crystal  space group  case  theory  result
perovskite KMgF3  -  -  HSE  theoretical energy band gap 9.72 eV
NaErTi2O6 (sodium erbium titanium oxide)  Pmn21  (110)-oriented surface  r²SCAN  surface energy per unit area 1.31 J/m²
YPd3S4  Pm-3n  -  r²SCAN+rVV10  volume per atom 18.4 Å³/atom
SrDyCuSe3 (strontium dysprosium copper selenide)  Pnma  -  r²SCAN  shear modulus μ 27 GPa; elastic modulus 70 GPa
PbB2Se4  I422  -  r²SCAN  incompressibility 45 GPa
Zn3Al2SeS5  R3  (11-23) surface  r²SCAN  surface energy per unit area 0.58 J/m²
Sr3SbBO3  P63/mmc  -  r²SCAN+U ΔSCF, scaled to measurement  predicted lowest Ce³⁺ 4f → 5d excitation energy 2.62 eV
CaY15Pt16P16 (calcium yttrium platinum phosphide)  Fmm2  -  r²SCAN  volume per atom 19.1 Å³/atom